First-principles data

formula  symmetry  theory  result
tetragonal Rh<sub>4</sub>In<sub>3</sub>Sn  I4/mmm  r²SCAN  optical dielectric constant (real part, 633 nm) 3.1; imaginary part of the relative permittivity at 633 nm 14
cubic Sc<sub>6</sub>Mg<sub>2</sub>O  Fm-3m  r²SCAN  Sc 3d orbital occupancy per atom 1.9; E<sub>F</sub>-referenced center of mass of the occupied Sc 3d partial DOS -0.95 eV; O 2p orbital occupancy per atom 5.0; E<sub>F</sub>-referenced center of mass of the occupied O 2p partial DOS -6.77 eV
orthorhombic ordered Hf<sub>0.25</sub>Zr<sub>0.75</sub>Co  Pmmm  r²SCAN  Fermi-level DOS including spin-orbit effects 0.50 per eV per atom; cohesive energy including spin-orbit coupling 5.51 eV per atom
monoclinic Fe<sub>3</sub>Ni<sub>6</sub>Al  P2<sub>1</sub>/m  r²SCAN  nearest-neighbour Ni–Al distance 2.43 angstrom; closest Ni–Ni contact distance 2.43 angstrom; nearest-neighbour Fe–Ni distance 2.46 angstrom
La3ScZn4  P4/mmm  r²SCAN  worst-axis ρ<sub>0λ</sub> 41.6 ×10⁻¹⁶ Ω m²; transport spin polarization P<sub>t</sub> -16 %
monoclinic Y<sub>2</sub>Ru<sub>2</sub>Zn<sub>3</sub>  C2/m  r²SCAN  L* (CIELAB colour) 78; CIE a* 0.00; b* 0.00; C*<sub>ab</sub> 0.00
orthorhombic Mg<sub>3</sub>HfPt<sub>2</sub>  Pmc2<sub>1</sub>  r²SCAN  worst-axis ρ<sub>0λ</sub> 30.7 ×10⁻¹⁶ Ω m²
Lu2Rh2O7  Fd-3m  r²SCAN  average QTAIM atomic volume of Lu 11.6 Å^3; average QTAIM atomic volume of Rh 11.1 Å^3; average QTAIM atomic volume of O 11.5 Å^3